## monoclinic SbTeI in C2/m, No. 12
r2SCAN+rVV10 results
lowest optical phonon frequency at Γ: 43 1/cm
highest zone-centre vibrational frequency including the LO shift: 179 1/cm
mean wavenumber of the polar vibrational modes: 49 1/cm

## trigonal SrMgSbH in P3m1, No. 156
DFT (r2SCAN) results
formation enthalpy: -0.8 eV per atom

## ScRuSb in F-43m
DFT (r2SCAN) results
r2SCAN logarithmically averaged phonon energy ħω_log: 12.7 meV
London magnetic penetration depth of the defect-free crystal from r2SCAN: 64 nm
ξ0 (clean limit, r2SCAN): 13 nm
spread of SC gap Δ(k) over the FS, r2SCAN: 15 %
twice the first moment of the Eliashberg function α²F(ω) in r2SCAN: 285 meV²

## tetragonal SrHBr in P4/nmm, No. 129
the Bethe-Salpeter equation (on r2SCAN's bands) results
Bethe-Salpeter binding energy Eb of the first singlet exciton: 0.413 eV
energy separation from S1 to the first bright excitonic state: 330 meV

## tetragonal BaSrNb2O6 in P4/mmm, No. 123
r2SCAN, from the optical spectrum results
plasma frequency ωp of the free electrons: 4.73 eV

## rhombohedral LiTl2ScCl6 in R-3, No. 148
DFT (r2SCAN) results
ρ_calc: 4.44 g/cc
signed distance to the hull of all other phases (positive above): -8 meV per atom
cohesive energy per atom: 3.66 eV per atom
measured: LiTl2ScCl6 (phase not stated): density = 4.43 g/cm³ (single crystal, undoped)

## tetragonal LuPt2Si2 in I4/mmm, No. 139
r2SCAN, from the optical spectrum results
plasma frequency ωp of the free electrons: 5.18 eV

## ZrPtAl in Pnma
DFT (r2SCAN) results
net magnetic moment μ: 0.0 Bohr magnetons per atom

## tetragonal Nb5Bi2 in I4/mmm, No. 139
DFT (r2SCAN) results
net magnetic moment μ: 0.0 Bohr magnetons per atom

## hexagonal Os5Ir4C in P-6m2, No. 187
DFT (r2SCAN) results
formation enthalpy: 0.2 eV per atom

## trigonal Li2CeP2 in P-3m1, No. 164
DFT (r2SCAN) results
volume per atom: 20 Å3/atom

## tetragonal LiZr2MoIn2 in P4/mmm, No. 123
DFT (r2SCAN) results
formation enthalpy: -0.3 eV per atom

## WO3 in P21/c
DFT (r2SCAN) results
ρ_calc: 7.13 g/cc
cohesive energy per atom: 6.43 eV per atom
measured: WO3 (triclinic, P-1): density = 7.16 g/cm³, cohesive energy = 6.3084 eV per atom (0 K)

## KBr3 in Pnnm
r2SCAN+rVV10 results
shear modulus: 2.8 GPa
Young's modulus (Y): 7.7 GPa

## orthorhombic K2MgTe2 in Ibam, No. 72
r2SCAN+rVV10 results
formation enthalpy: -1.2 eV per atom

## full-Heusler Pd2TiSn
DFT (r2SCAN) results
ρ_calc: 9.53 g/cc
signed distance to the hull of all other phases (positive above): 25 meV per atom
cohesive energy per atom: 4.64 eV per atom
total density of states (TDOS) at EF: 0.57 per eV per atom

## cubic ThRu4Sb12 in Im-3, No. 204
PBEsol, quasi-harmonic to first order results
orientationally averaged linear TEC α at room temperature (GGA-PBEsol): 8.7 ppm/°C
mean linear CTE (300–1000 K, PBEsol): 9.0 ppm/°C
PBEsol Grüneisen parameter γ at room temperature: 1.67
(∂P/∂T)_V at room temperature from PBEsol: 2.83 MPa/K

## rhombohedral SrHf(BO3)2 in R-3, No. 148
DFT (r2SCAN) results
formation enthalpy: -3.2 eV per atom

## monoclinic CaN in C2/m, No. 12
r2SCAN+rVV10 results
net magnetic moment μ: 0.0 Bohr magnetons per atom

## triclinic NH4B9N9(BF3)(B2F7) in P1, No. 1
DFT (r2SCAN) results
net magnetic moment μ: 0.0 Bohr magnetons per atom

## D024 TiPt3 in P6_3/mmc, No. 194
PBEsol, Reuss's bound at 300 K results
PBEsol Reuss bulk modulus KR at room temperature: 256.1 GPa

## half-Heusler HfIrSb in F-43m, temperature: 300
DFT (r2SCAN) results
four-phonon scattering rate of heat-carrying phonons normalized to their total rate at room temperature (Boltzmann equation, r2SCAN functional): 7 %
MFP below which phonons contribute 50% of κ_lat at room temperature (r²SCAN, BTE): 55.0 nm

## cubic La3Yb in Pm-3m, No. 221
isotropic Eliashberg theory in PBEsol results
superconducting critical temperature Tc from the isotropic Eliashberg equations: 4.2 K

## orthorhombic TiSe3 in Pmmn, No. 59, temperature: 600, doping: 21
DFT (r2SCAN) results
two-signed S(600 K): 0 μV K⁻¹

## cubic MgNiAs in F-43m, No. 216
DFT (r2SCAN) results
phonon-limited resistivity at room temperature along the most conductive direction (r2SCAN): 16.15 μΩ·cm
ρ_max/ρ_min over crystal directions in r2SCAN: 1
r2SCAN electron-phonon resistivity at 77 K in the Ziman approximation: 2.58 μΩ·cm
phonon-limited temperature coefficient of resistivity α (r2SCAN, 300 K): 0.36 % per K
electron transport lifetime τtr at room temperature (Drude model, r2SCAN): 9.4 fs
Drude plasma frequency calculated with r2SCAN: 5.69 eV

## Hf6Cu8Be15 in Fm-3m
DFT (r2SCAN) results
ρ_calc: 8.49 g/cc
signed distance to the hull of all other phases (positive above): -58 meV per atom
cohesive energy per atom: 4.64 eV per atom
total density of states (TDOS) at EF: 0.30 per eV per atom

## orthorhombic Mg2SnSe4 in Pnma, No. 62, start: r²SCAN
G₀W₀@r2SCAN results
smallest direct energy gap from single-shot GW with r²SCAN orbitals and eigenvalues: 2.89 eV
energy difference between the lowest direct and fundamental quasiparticle gaps (G₀W₀, r²SCAN starting point): 0.00 eV

## HfSn2SeS5 in P3m1
an optimally tuned hybrid with spin-orbit coupling results
calculated Eg: 1.5 eV

## orthorhombic LaRe4Ge2 in Cmmm, No. 65, element: Ge
a learned potential, harmonic, on a structure that the potential relaxed and DFT didn't results
lowest Γ-point optical phonon frequency from a machine-learned potential (negative if imaginary): 109 1/cm
highest zone-centre mode wavenumber from an ML force field neglecting LO/TO splitting: 250 1/cm
minimum phonon frequency over cell-doubling q-points with a machine-learned interatomic potential (negative values denote imaginary frequencies): 50 1/cm
MLIP minimum phonon frequency ω_min (negative if imaginary, otherwise 0): 0 1/cm
highest phonon frequency from a machine-learned interatomic potential: 273 1/cm
average phonon frequency from a machine-learning interatomic potential: 161 1/cm

## tetragonal BaTlInGa2 in I-4m2, No. 119
DFT (r2SCAN) results
ρ_calc: 7.40 g/cc
signed distance to the hull of all other phases (positive above): 26 meV per atom
cohesive energy per atom: 2.88 eV per atom
total density of states (TDOS) at EF: 0.17 per eV per atom

## rutile TiO2 in P42/mnm
derived from G₀W₀@r2SCAN results
calculated G0W0 band gap: 3.38 eV
measured: band gap = 3.1 eV (rutile, nominal reported gap)

## orthorhombic LuPt in Cmcm, No. 63
DFT-PBEsol results
ρ_calc: 15.15 g/cc
total density of states (TDOS) at EF: 0.63 per eV per atom